{"formula": "CdIn4Sb4Se", "sg": "Cm, No. 8", "case": "neutral Ar_i defect, 30 atoms per supercell", "xc": "r2SCAN", "calculated gap between filled and empty levels [eV]": 0.177}